DFT results

1. CaSn₃Se₄ (Pm3̄m, No. 221): PET-OMAD-S (machine-learned potential) transverse speed of sound in a polycrystal 2.061 km/s, elastic Debye temperature 231.0 K
2. MgAg₂Se₄ (I4₁/a, No. 88): PET-OMAD-S (machine-learned potential) elastic constant C44 14.37 GPa, highest zone-centre vibration of the computed cell 249.7 cm⁻¹, Poisson's ratio (Hill average) 0.367, longitudinal speed of sound in a polycrystal 3.440 km/s, transverse speed of sound in a polycrystal 1.576 km/s, elastic Debye temperature 188.6 K
3. CdSiN₂ (I4̄2d, No. 122), at 4 GPa: PET-OMAD-S+D3(BJ) (machine-learned potential) (remark: without LO-TO splitting) top optical phonon 921 cm⁻¹
4. In3AlP3Sb (Cm), on the lattice of Ga3AlP3Sb: HSE calculated band gap 0.90 eV
5. BiAuF₆ (Fm3̄m, No. 225): r2SCAN+rVV10 (remark: doubtful: a missing or small moment may come from starting with too little spin, or none) density of states within about 0.2 eV of the Fermi level 0.444 states/eV per atom
6. RbScC₂O₆ (R3̄, No. 148): SevenNet-0 (machine-learned potential) elastic constant C44 11.15 GPa, Poisson's ratio (Hill average) 0.290, longitudinal speed of sound in a polycrystal 4.862 km/s, transverse speed of sound in a polycrystal 2.645 km/s, elastic Debye temperature 362.7 K
7. BaCa2Br6 (P-31m), +1.2% uniaxial strain along [0001]: PET-OMat-S (machine-learned potential) lowest optical phonon at the zone centre (negative if imaginary) 29.15 cm⁻¹
8. NbMoSi₄ (C2/m, No. 12), at 3 GPa: HSE lowest optical phonon at the zone centre (negative if imaginary) 206.3 cm⁻¹
9. LiCu₂VSe₃S (Cm, No. 8): DFT-LDA (remark: doubtful) hole mass (harmonic mean over directions) 0.591 m_e
10. Sn2MnTe4 (C2/m): rVV10 density of states within about 0.4 eV of the Fermi level 0.478 states/eV per atom, spin polarisation near the Fermi level 11.88 %, largest spin moment on one atom 3.765 μB
11. Zr₄Mo₄Al₃Ga (Amm2, No. 38), +2.4% biaxial strain in the (001) plane: r²SCAN lowest optical phonon at the zone centre (negative if imaginary) 33.01 cm⁻¹
12. Cs₂AuI (Fm3̄m, No. 225): SevenNet-l3i5 (machine-learned potential) shear modulus (Hill average) 3.71 GPa, Young's modulus (Hill average) 10.03 GPa, elastic constant C11 18.57 GPa, elastic constant C12 7.42 GPa, elastic constant C44 2.82 GPa, Poisson's ratio (Hill average) 0.350
13. Zr2Ti2Se3S5 (Cm): r2SCAN+D3(BJ) mean distance from Se to its 3 nearest neighbours 2.630 Å
14. Ti₃Pt₄ (I4/mmm, No. 139), -0.8% uniaxial strain along [100]: MEAM (force field) (remark: without LO-TO splitting) top optical phonon 318 cm⁻¹
15. Al₂IClBr₄ (P1, No. 1): rVV10 (remark: doubtful: it relaxed to a cell whose proportions differ from the given one's by over 8%) volume 28.5 Å³ per atom
16. TiRhNi₂ (I4/mmm, No. 139): SCAN+rVV10 volume 12.2 Å³ per atom
17. orthorhombic LaGaO3 (Pnma): GGA-PBEsol density 7.258 g/cm³, mean distance to the nearest neighbour 2.063 Å, lattice constant a 5.498 Å, lattice constant b 7.766 Å, lattice constant c 5.500 Å, mean distance from La to its 6 nearest neighbours 2.509 Å [expt.: density 7.208 g/cm³ (perovskite, from unit-cell volume), a = 3.875 Å (perovskite, on the paper's own axes)]
18. NaO (C2/m, No. 12): r²SCAN static permittivity 4.8
19. Ir₂ZnAl (P4/mmm, No. 123): HSE (remark: without LO-TO splitting) top optical phonon 372 cm⁻¹
20. Na₂ThP₂ (P3̄m1, No. 164), +1.5% uniaxial strain along [0001]: r²SCAN energy relative to the unstrained cell 0.905 meV/atom, uniaxial stress, positive in tension 0.776 GPa
21. La2SSeH2 (P-3m1), on the lattice of Y2SSeH2: r²SCAN lowest optical phonon at the zone centre (negative if imaginary) 123.0 cm⁻¹, mean electronic relative permittivity 7.594, long-wavelength refractive index (mean over directions) 2.756, birefringence (extraordinary less ordinary index) -0.039
22. Ca₂Ru₄Ge₂AsP (Amm2, No. 38): SCAN+rVV10 density of states within about 0.4 eV of the Fermi level 0.425 states/eV per atom, energy of mixing from CaRu2GeAs and CaRu2GeP in the I4mm structure 1.153 meV/atom
23. AsAt3 (R-3), at 6 GPa: r2SCAN+rVV10 calculated band gap 1.29 eV
24. cubic Pt₃Al, -3.6% biaxial strain in the (001) plane, other dimensions held: PET-OMAD-S (machine-learned potential) (remark: without LO-TO splitting) top optical phonon 271 cm⁻¹